Computed values

The S-Ta pair (S(O)–Ta(Hf)) in monoclinic HfO₂ (space group P2₁/c) (charge -1, spin 1, on the O site with 3 Hf at a mean 2.08 Å, about C1 symmetry, nucleus: Hf with 6 O at 2.03 to 2.26 Å and 1 S at 2.53 Å, 3.49 Å from the atom with the most spin) was studied in HSE06 hybrid DFT (remark: hardly checked against measurements for such a metal; the isotropic part lacks core polarization), where its isotropic hyperfine coupling constant of ¹⁷⁷Hf equals 16.6 MHz and its ¹⁷⁷Hf anisotropic hyperfine parameter b (A∥ = a + 2b) equals 0.45 MHz.
the reaction Cu(P(CH3)3)(acac)* → Cu(acac)* + P(CH3)3* on Al-terminated θ-CuAl2(001) precovered with 2.7 CH3CH(CH2)CH3 per nm² (1.83 nm² cell, acac: acetylacetonate) was studied in harmonic transition-state theory on RPBE//rev-vdW-DF2 (remark: the surface itself rearranges; a bond is so stretched that an adsorbate may be little more than its pieces; the layer rearranges into a higher form than its reference, and a lower one may exist; an adsorbed state may be short-lived; it may split as it lands; the saddle has no imaginary mode on a rigid slab; the search may have missed a lower arrangement of the layer; may be too fast, as any rise to the separated fragments isn't counted; further bonds break past the saddle), where its log10(k_f/s⁻¹) at 200 °C equals 0.4, its log10(k_f/s⁻¹) at 300 °C equals 2.5 and its log10(k_f/s⁻¹) at 400 °C equals 3.9.
Within HSE06 on r²SCAN geometries, AlP:Te (F-43m, [Te] = 1.5×10²¹ cm⁻³, 6.25% of the P sublattice) (periodically repeated neutral dopants, lattice constants fixed at the undoped r2SCAN values, no SOC) (remark: this method missed its lab check) is found to have a calculated energy gap change due to doping, between the band edges of host character of -0.083 eV.
the gas-phase oxidative addition PtCl2(CO)2 + SiHCl3 → PtH(SiCl3)Cl2(CO)2 was studied in r²SCAN-D4//ωB97X-D3(BJ) (remark: the same calculation in ωB97M-V missed its lab check on transition metals' reaction enthalpies), where its ΔH of reaction at 298 K equals 35.9 kJ mol⁻¹.
Within DD-r²SCAN, Hf on In's site next to N on O's site in bixbyite In2O3 (space group Ia-3) (in its lowest form at each charge) (remark: the pair may not be bound; not checked against measurements) is found to have a (+/0) donor level above the valence band of 2.04 eV, a pressure derivative of the (+1/0) level position above the valence-band maximum of -6 meV/GPa and a pressure coefficient of the depth of the (+1/0) charge transition level below the conduction band edge of 42 meV/GPa.
Zn migration by the vacancy mechanism in Ti2AlN (space group P63/mmc) (on Al's site, paired with a vacancy of Al) was studied in r2SCAN meta-GGA, where its Bader charge of Zn in the lowest-energy configuration equals -1.10 e, its magnetic moment of the zinc atom in the minimum-energy configuration equals 0.01 μB, its relaxation volume in the lowest-energy state equals -0.3 Å3, its minimum Zn-Ti distance in the ground state equals 2.82 angstrom and its minimum Zn-Al distance in the ground state equals 2.92 angstrom.
ZnO (space group P6₃mc) (wurtzite, uniaxial tension along [2-1-13], all other stress components relaxed) was studied in GGA-PBEsol, where its σ_true (tension, ε = 1%) equals 1.11 GPa, its σ_true (tension, ε = 2.5%) equals 2.87 GPa, its σ_true (tension, ε = 5%) equals 5.87 GPa, its σ_true (tension, ε = 7.5%) equals 8.88 GPa, its σ_true (tension, ε = 10%) equals 11.9 GPa and its σ_true (tension, ε = 12.5%) equals 14.8 GPa.
Within optB88-vdW//rev-vdW-DF2, the reaction SiH4* → SiH3* + H* on Si-terminated NbSi2(10-12) precovered with 16.9 Nb per nm² (1.53 nm² cell) (remark: the same calculation in rev-vdW-DF2 missed its lab check on clean surfaces' barriers; the surface itself rearranges; counts from the reactant's rearranged layer; the layer is metastable; the clean surface's value is doubtful) is found to have a transition-state destabilisation relative to the clean surface, both energies referenced to the gas (positive = less stable) of -1.55 eV.
An O atom (bonded to 2 Ga and 2 Zn; 2.10 Å from the defect) at interstitial H (charge +1; as a hydroxyl; nearest metals Ga at 2.3 Å, Zn at 2.6 Å, Zn at 2.6 Å, Ga at 3.0 Å and Zn at 3.3 Å) in amorphous Ga-Zn mixed oxide with a molar Ga-to-Zn ratio of 2:1 was studied in r2SCAN meta-GGA (remark: such values missed their lab check; a learned potential made the glass; the sign means little, as η is near 1), where its ¹⁷O quadrupolar coupling constant C_Q equals -3.42 MHz and its quadrupolar asymmetry equals 0.92.
Within LAK on r²SCAN geometries, an H atom (of a hydroxyl; nearest O at 0.974 and 2.02 Å; its O has Zn at 2.04 Å (which has 4 O), Zn at 2.11 Å (5 O), Zn at 2.14 Å (4 O)) at interstitial H (charge -1; as a hydroxyl; nearest metals Zn at 2.4 Å, Zn at 2.5 Å, Zn at 2.6 Å, Zn at 2.8 Å and In at 3.3 Å) in amorphous In-Zn mixed oxide with a molar In-to-Zn ratio of 1:1 (remark: such values missed their lab check, which had only other elements; a learned potential made the glass; it may ionize in a larger cell; metals trap two of the electrons, and in HSE06 such forms are almost never as stable as charge +1) is found to have a C_Q(²H) of 0.271 MHz and a quadrupolar asymmetry of 0.04.
The Ge-vacancy pair (Ge(Ga)–Vac(N)) in GaN (charge +1, spin 1/2, about C3v symmetry, nucleus: Ga with 4 N at 1.94 to 1.97 Å, 3.23 Å from the atom with the most spin, mean of 3 alike) was studied in r²SCAN on HSE06 geometries (remark: the isotropic part lacks core polarization; in a test radical the isotropic part was over 25% off the all-electron value), where its A_iso(⁶⁹Ga) equals 39.1 MHz and its dipolar hyperfine coupling T(⁶⁹Ga) (A∥ = A_iso + 2T) equals 3.92 MHz.
the decomposition of surface-bound CF₂O to surface-bound CFO and fluorine adatom on Ir(100) was studied in harmonic transition-state theory on RPBE//rev-vdW-DF2 (remark: the reactant is unbound in this method, so this means little), where its log10(k_f/s⁻¹) at 200 °C equals 11.3, its log10(k_f/s⁻¹) at 300 °C equals 11.5 and its log10(k_f/s⁻¹) at 400 °C equals 11.6.